DFT results

Calculations on C(ads) on Rh(211) with an existing CO coverage of 9.4 nm⁻² (supercell area of 1.07 nm²) with rev-vdW-DF2 yield a shortest C–Rh bond length between adsorbate and surface of 1.96 Å.